First-principles data

With PET-MAD-S 1.6 (machine-learned potential), we obtain for a sheet of Sn3ZnO4 (+4.5% biaxial strain in its plane) a strain energy of 40.30 meV per atom and an average in-plane stress (tensile positive) of 3.569 N/m.